Formula & Case & Functional & Remark & Result \\
\hline
vacuum-separated HfO$_{2}$ (112) slab containing 8 cation planes and constructed from the tetragonal structure (space group P42/nmc) & 3 adsorbed HCl per face per 36 Å² surface unit cell, indices based on a 3.6 × 3.6 × 5.2 Å unit cell & one-shot HSE06 on r2SCAN+rVV10 orbitals and geometries & this method missed its lab check; it may have no barrier to the lower form; sensitive to the arrangement of H; only metastable; the k-mesh can miss a band edge & bulk-referenced IP of the surface with the higher vacuum energy 9.70 eV; IE from the bulk valence band edge (lower-E$_{vac}$ face) 9.55 eV \\
a free-standing (100) film of 6 cation layers cut from polar orthorhombic (Pca21) HfO2 & polar axis c, 1×2 cell, bare, doped with 1 Ba for Hf and 1 O vacancy per 51 Å² cell, dopants in the second cation layer & one-shot HSE06 on r2SCAN+rVV10 orbitals and geometries & not checked against measurements; includes a lasting rearrangement of the host; the k-mesh can miss a band edge & ionization energy of the surface near the dopants 8.35 eV; ionization energy (IE) on the side opposite the dopants 8.44 eV; EA (surface nearest the dopants) 2.80 eV; electron affinity (EA) at the face farther from the dopants 2.89 eV; theoretical E$_{g}$ (counting any surface states) 5.5 eV \\
a free-standing (100) film of 6 cation layers cut from polar orthorhombic (Pca21) ZrO2 & polar axis c, 1×2 cell, bare, doped with 1 Ta for Zr and 1 N for O per 51 Å² cell, dopants in the middle layers & r2SCAN+rVV10 & not checked against measurements; the doped film is only metastable; the k-mesh can miss a band edge & IP (average of both sides) 7.55 eV; mean of the top- and bottom-surface EAs 3.64 eV; theoretical E$_{g}$ (counting any surface states) 3.9 eV \\
a free-standing (100) film of 6 cation layers cut from θ (C2/m) Al2O3 & indexed on a 11.8 × 2.9 × 5.6 Å cell, 2×1 cell, with 1 × (3 O replaced by 2 N) on each face per 33 Å² cell & one-shot HSE06 on r2SCAN+rVV10 orbitals and geometries & not checked against measurements; the k-mesh can miss a band edge & IP (average of both sides) 6.97 eV; mean of the top- and bottom-surface EAs 3.39 eV; theoretical E$_{g}$ (counting any surface states) 3.6 eV \\